With SevenNet-0 (machine-learned potential), we obtain for titanium vanadium oxide (TiVO$_4$) in #119 (starting from the F$_{222}$ structure) an energy relative to the Pmn21 phase of -12.08 meV atom⁻¹.

Calculations on MgZnO2 in P3m1 with WC (remark: doubtful: it includes the strain energy of another functional's geometry) yield an energy relative to the Pmn21 phase of -16.27 meV atom⁻¹.

With LDA, we obtain for CuAu-ordered GaAlN2 in P-4m2 an energy relative to the Pmn21 phase of 6.98 meV atom⁻¹.

With rSCAN, we obtain for stannite-type Cu$_2$ZnSnS$_4$ (remark: doubtful: it includes the strain energy of another functional's geometry) an energy relative to the Pmn21 phase of -5.62 meV atom⁻¹.